Calculated properties

Q: What does rev-vdW-DF2 give for the reaction Ru(CH2CHCHCH2)(PhEt)* → Ru(CH2CHCHCH)(PhEt)* + H* on Ru(0001) precovered with 7.5 CO per nm² (1.59 nm² cell, PhEt: ethylbenzene) (remark: this method missed its lab check on clean surfaces' barriers)?
A: The E$_{TS}$ − E(gas-phase reactant) is -1.68 eV.

Q: What does r²SCAN on HSE06 geometries give for a vanadium substitutional on Sn in rutile SnO$_2$ (charge 0, spin 1/2, about D2h symmetry, nucleus: V with 6 O at 1.95 to 1.97 Å, part of the defect and with the most spin) (remark: transition-metal guests' couplings missed their lab check; the orbital term is left out, and may be large)?
A: The isotropic hyperfine constant a$_{iso}$ of vanadium-51 is -82.2 MHz and the ⁵¹V anisotropic hyperfine coupling constant b (A$_∥$ = A$_{iso}$ + 2b) is -98.7 MHz.

Task: estimate the PBEsol on rescaled r²SCAN geometries result for a free-standing 1.06 nm diameter [001] nanowire of TiSi [Pnma] (30 atoms per repeat, as Ti15Si15) (remark: not checked against measurements).
Answer: energy ΔE above the bulk crystalline phase (T = 0 K) 0.742 eV per atom and energy relative to bulk, normalised to the nominal surface area (T = 0 K) 2.16 J/m²

Task: estimate the r²SCAN+rVV10 result for the etch reaction CuBr(s) + Hhfac(g) → Cu(hfac)(g) + HBr(g) of CuBr bulk [F-43m].
Answer: net reaction energy per atom removed 2.71 eV

Q: What does PBEsol on r²SCAN+rVV10 geometries give for a substrate-free HfO$_2$ film with a thickness of 6 cation layers, cut parallel to the (100) plane of the polar Pca21 crystal (Ps ∥ c, clean 1×2 surface supercell, 1 Al_Hf and 1 F_O per 51 Å² cell, placed in cation layer 2) (remark: not checked against measurements; includes a lasting rearrangement of the host)?
A: The solution energy per Al, taking up corundum and HF and giving off monoclinic HfO$_2$ and H$_2$O is -0.656 eV per Al and the change in vacuum-level offset upon doping (face nearer the dopants minus far face) is 0.35 eV.

Task: estimate the G0W0@ωB97X-D3(BJ)//ωB97X-D3(BJ) result for gaseous PdF(acac) (name: (acetylacetonato)fluoropalladium) (remark: not checked against measurements).
Answer: vertical ionization energy from occupied level 1 (counted from the HOMO, degenerate levels as one) 9.2 eV, vertical ionization energy from occupied level 2 (counted from the HOMO, degenerate levels as one) 9.8 eV, vertical ionization energy from occupied level 3 (counted from the HOMO, degenerate levels as one) 10.2 eV, vertical ionization energy from occupied level 4 (counted from the HOMO, degenerate levels as one) 10.4 eV, vertical ionization energy from occupied level 5 (counted from the HOMO, degenerate levels as one) 10.7 eV and vertical ionization energy from occupied level 6 (counted from the HOMO, degenerate levels as one) 11.2 eV

Task: estimate the harmonic transition-state theory on RPBE//rev-vdW-DF2 result for the reaction IrCp(CO)2* → Ir(cyclo[CCHCHCHCH])(CO)2* + H* on Ir(211) precovered with 5.5 H per nm² (A = 1.82 nm²) (remark: may be too fast, as any rise to the separated fragments isn't counted).
Answer: log10 of the reactive uptake coefficient at 300 °C, excluding site blocking by the layer -0.2

Q: What does r²SCAN ΔSCF on r²SCAN+rVV10 geometries give for an O atom (bonded to Mo, and to Y of the surface) of intact adsorbed MoO2Cl2 on bare (111) surface of cubic bixbyite Y$_2$O$_3$ (θ = 0.52 nm⁻²) (remark: its lab check passed, but had no case like this; partly dissociated, with a bond stretched by over 18%; at best metastable, as a reacted form is lower)?
A: The initial-state term of ΔE$_B$(O 1s) relative to the substrate line is 2.29 eV.

Task: estimate the LAK on r²SCAN geometries result for an H atom (of a hydroxyl; nearest O at 0.980 and 1.81 Å; its O has In at 2.20 Å (which has 6 O), In at 2.32 Å (6 O)) at interstitial H (charge -1; as a hydroxyl; nearest metals In at 2.5 Å, In at 2.7 Å, In at 2.8 Å, In at 3.2 Å and In at 3.3 Å) in a-InGaZnO (In:Ga:Zn = 4:1:1) (remark: such values missed their lab check, which had only other elements; a learned potential made the glass; metals trap two of the electrons, and in HSE06 such forms are almost never as stable as charge +1; includes a lasting rearrangement of the glass).
Answer: ²H quadrupole coupling constant C_Q 0.248 MHz and η (EFG) 0.11

Q: What does PBEsol ΔSCF on r²SCAN+rVV10 geometries give for an N atom (bonded to 2 C and Si) of intact adsorbed SiH2(NMe2)2 on Cu(111) (clean surface) (θ = 1.14 nm⁻²) (remark: not checked against measurements; the hole is probably overscreened in this small cell)?
A: The core-level N 1s binding-energy shift (relative to N bonded to 2 C and Si in gaseous SiH2(NMe2)2, after adding the adsorbate-free surface's work function) is -0.48 eV.

Task: estimate the LC-ωPBE-D3(BJ)/SMD//B3LYP-D4 result for the aqueous cleavage of the Ga-O bond of GaF2(H2O)-OGa(OH)2(H2O) (a cluster model of Ga2O3) by H2O2 (keeping its O-O bond) (3 further explicit waters, etchant at 1 mol/L, a path on which the metal first binds the new group) (remark: this method missed its lab check; the change with temperature is unreliable; the metal has fewer neighbors than in many solids, so may react far more easily than its film; the metal may hold too few waters; ωB97M-V's barriers on metals are below measured ones; forms with a further bridge, which can be much lower, were left out).
Answer: log10 of the per-bond transition state theory rate in s⁻¹ at 80 °C in 1 M etchant 5.7

Q: What does binary-encounter-Bethe (BEB) theory on Hartree-Fock orbitals with an ωB97M-V threshold give for gaseous As(CF3) (name: (trifluoromethyl)arsenic) (remark: this method missed its lab check)?
A: The maximum total electron-impact ionization cross section is 7.52 Å².

Q: What does HSE06 on r²SCAN geometries give for a Zn atom (bonded to 4 O; 2.48 Å from the defect) at interstitial H (charge +1; as a hydroxyl; nearest metals Zn at 2.3 Å, Zn at 2.5 Å, In at 2.8 Å, In at 2.8 Å and In at 3.0 Å) in amorphous oxide of In and Zn in the atomic ratio 1:3 (remark: such values missed their lab check; a learned potential made the glass; includes a lasting rearrangement of the glass)?
A: The ⁶⁷Zn quadrupole coupling C_Q (eQV_zz/h) is -20.8 MHz.

Q: What does optB88-vdW//rev-vdW-DF2 give for the reaction CN* → C* + N* on Al/Cu-terminated θ-CuAl2(101) (remark: the same calculation in rev-vdW-DF2 missed its lab check; the saddle has no imaginary mode on a rigid slab; the surface itself rearranges)?
A: The reaction barrier measured from the adsorbed reactant is 1.37 eV.

Q: What does HSE06-D3(BJ)//r²SCAN+rVV10 give for the reaction N-H* + N-Ga(NH2)2* → (N)2Ga(NH2)* + NH3 (condensation; following N-H* + GaMe3 → N-GaMe2* + CH4 and then N-GaMe2* + NH3 → N-GaMe(NH2)* + CH4 and then N-GaMe(NH2)* + NH3 → N-Ga(NH2)2* + CH4; the grafted Ga is bonded to one N and one NH2 of the surface) on AlN(10-10), with one NH2 on each top Al and one H on each top N (0.93 nm² cell) (remark: not checked against measurements)?
A: The reaction energy to the separated products is 1.96 eV, the E$_{rxn}$ to the isolated products, best site sampled is 1.57 eV, the reaction energy ΔE before by-product desorption, products adsorbed is 0.44 eV and the E$_{des}$ of the gaseous product is 1.52 eV.

Q: What does HSE06 give for an N vacancy near the interface of HfO2 on GaN(0001) (6.2 Å into the GaN from interface 2, the N face, (000-1), of GaN against HfO2, at a site bonded to 4 Ga) (remark: one site in one model)?
A: The net spin moment, q = 0 is 1 Bohr magnetons, the nearest Ga–Ga spacing across the vacancy for q = 0 is 2.94 Å and the largest atomic Hirshfeld spin population, on Ga, charge state 0 is 0.16 Bohr magnetons.